Computed values

Iridium-site tantalum in IrO2 (P4_2/mnm, no. 136) (1 in 8) was studied in PBE, where its electronic density of states near the Fermi level (within about 0.4 eV) equals 0.403 states/eV per atom.

Al5Ti3 (Pmmm, no. 47) was studied in PBE, where its electronic density of states near the Fermi level (within about 0.4 eV) equals 0.588 states/eV per atom.

Within vdW-DF2, Sb substituting for Ge (site 2 of 5) in SnGe4 (I-4m2) (12.5% Sb) is found to have an electronic density of states near the Fermi level (within about 0.4 eV) of 0.241 states/eV per atom.

Aluminum-site gallium (6-fold site) in δ-Al3Pd2 (1 in 18) was studied in PBE, where its electronic density of states near the Fermi level (within about 0.4 eV) equals 0.246 states/eV per atom.

A neutral interstitial hydrogen atom in Nb2SSe3 (P-6m2, no. 187) (36-atom cell) was studied in r2SCAN (remark: doubtful), where its electronic density of states near the Fermi level (within about 0.4 eV) equals 0.614 states/eV per atom.

Tantalum-site bismuth in MoTaS2Se2 (P-6m2, no. 187) (1 in 4) was studied in rev-vdW-DF2, where its electronic density of states near the Fermi level (within about 0.4 eV) equals 0.294 states/eV per atom.

Within WC, Cu (Fm-3m) is found to have an electronic density of states near the Fermi level (within about 0.4 eV) of 0.319 states/eV per atom, a directionally averaged bare plasma frequency of 9.061 eV and a (ρλ)_avg over directions of 6.553 10⁻¹⁶ Ω m². As measured, Cu (Fm-3m) has a plasma energy of 9 eV (approximate, Drude plasma energy).

Tellurium-site iodine in Hf2S2SeTe (P3m1, no. 156) (1 in 4) was studied in rVV10, where its electronic density of states near the Fermi level (within about 0.4 eV) equals 0.320 states/eV per atom.

Within r2SCAN+rVV10, Ag2Co5 (C2/m, no. 12) is found to have an electronic density of states near the Fermi level (within about 0.4 eV) of 0.780 states/eV per atom, a spin polarization ratio near the Fermi energy of -65.93 % and a largest local spin magnetic moment μ_spin of 2.031 μ_B.

Within PBE, CuO (P4_2/mmc, no. 131) is found to have an electronic density of states near the Fermi level (within about 0.4 eV) of 0.581 states/eV per atom.

A neutral aluminum monovacancy (site 5 of 5) in Al10MoW (P312, no. 149) (36-atom cell) was studied in LDA (remark: doubtful: the average over energy may be far from the value at the Fermi level itself, and can even change the other way), where its electronic density of states near the Fermi level (within about 0.4 eV) equals 0.279 states/eV per atom.

WHfMoReSe8 (Pmm2) was studied in r2SCAN+rVV10, where its electronic density of states near the Fermi level (within about 0.4 eV) equals 0.360 states/eV per atom and its spin polarization ratio near the Fermi energy equals 10.24 %.

Within LDA, a neutral sulfur antisite on the cobalt site in Co2NiS4 (I4_1/amd, no. 141) (28-atom cell) is found to have an electronic density of states near the Fermi level (within about 0.4 eV) of 0.468 states/eV per atom.

Al5Ag2 (R-3m, no. 166) was studied in r2SCAN, where its electronic density of states near the Fermi level (within about 0.4 eV) equals 0.329 states/eV per atom.

ReCrCa2O6 (Fm-3m, no. 225) was studied in SCAN (remark: doubtful), where its electronic density of states near the Fermi level (within about 0.4 eV) equals 0.211 states/eV per atom, its spin polarization ratio near the Fermi energy equals -99.90 % and its largest local spin magnetic moment μ_spin equals 2.559 μ_B.

A neutral Al-on-Cu antisite (next to 7 Al, 3 Cu and 1 Pt) in PtNi2Cu2Al5 (P3m1) (30-atom cell) was studied in PBE, where its electronic density of states near the Fermi level (within about 0.4 eV) equals 0.279 states/eV per atom.